DFT results

formula  space group  theory  result  lab value
Cu₂ZnSiS₄  P2₁/m, #11  DFT-HSE06  calculated minimum direct band gap 2.54 eV  Cu2ZnSiS4 (wurtz-stannite, Pmn21): smallest direct gap 3.32 eV (300 K)
AgGa₁₅O₁₆F₁₆  P2, #3  DFT-HSE06  calculated band gap E_g 2.5 eV  -